Simulation summary

Crystal  Space group  System  Method  Remark  Result  measured
CoPd2Se4  C2/m  -  PET-OMat-S (machine-learned potential)  -  incompressibility 91 GPa  -
FeCu2Al4  I4/mmm  (101) surface, slab thickness = 3.8 Å  PBEsol  -  electronic DOS in a window of about ±0.2 eV centered on the Fermi energy 0.552 states/eV per atom  -
IrRh3  I4/mmm  (100) surface, slab thickness = 5.7 Å  MS-B86bl  -  electronic DOS in a window of about ±0.2 eV centered on the Fermi energy 1.400 states/eV per atom  -
Ga3Al3PSb5  Pmm2  Te on the Sb site (site 4 of 5), substitution level 1/10  LDA  doubtful: it includes the strain energy of another functional's geometry  energy of substitution 0.22 eV  -
KV2Br5Cl  Cm  -  r2SCAN  -  electronic DOS in a window of about ±0.4 eV centered on the Fermi energy 0.434 states/eV per atom; spin polarisation near the Fermi level 100 %; maximum atom-resolved spin moment 2.327 μ_B; excess enthalpy over a mechanical mixture of P-31m KV2Cl6 and P-31m KV2Br6 -5.554 meV atom⁻¹  -
Ru2Ir2Co  R3m  (11-20) surface, slab thickness = 6.7 Å  r2SCAN  doubtful  net magnetic moment μ 0.44 μB/atom  -
In3GaSe3S  -  Pb on the Ga site in a sheet, substitution level 1/4  LDA  -  calculated largest spacing between adjacent energy levels near the Fermi level 0.764 eV; calculated energy of the lowest unoccupied state relative to the highest occupied state 0.000 eV  -
LaCrS3  Pnma  (001) surface, slab thickness = 19.4 Å  PBEsol+DMFT  -  calculated E_gap 0.87 eV  -
Ta3W5  P4/mmm  (110) surface, slab thickness = 9.0 Å  HISS  doubtful  electronic DOS in a window of about ±0.2 eV centered on the Fermi energy 0.523 states/eV per atom  -
RuCo2Ni2  C2/m  (100) surface, slab thickness = 10.8 Å  PBEsol  -  net magnetic moment μ 0.88 μB/atom  -
LiRuO3  C2/m  neutral Ru-on-Li antisite defect, 30-atom supercell, elemental reference states  r2SCAN  -  E_f 2.11 eV  -
BaTiO3  C2/m  (100) surface, 12.9 Å film  optPBE-vdW  -  calculated E_gap 3.41 eV  bulk BaTiO3 (P4mm): band gap 3.1 eV (bulk)
β-trilithium tantalate  -  Ru on the Ta site, substitution level 1/4  optB88-vdW  doubtful: it includes the strain energy of another functional's geometry  energy of substitution 7.45 eV  -
CaZn4Ge3  P4/mmm  Si on the Ge site (8-fold site), substitution level 1/12  r2SCAN  -  a-axis lattice constant 4.310 Å; unit-cell edge length c 7.968 Å; average distance from the dopant site to its 8 nearest neighbors 2.543 Å; change in average atomic volume -0.588 %  -
Pd2AuSnSb  P3m1  Pb on the Sn site, substitution level 1/6  mBEEF  -  electronic DOS in a window of about ±0.4 eV centered on the Fermi energy 0.381 states/eV per atom  -
Mg4In4Sn  I4/mmm  (001) surface, slab thickness = 8.8 Å  HSEsol  -  electronic DOS in a window of about ±0.2 eV centered on the Fermi energy 0.374 states/eV per atom  -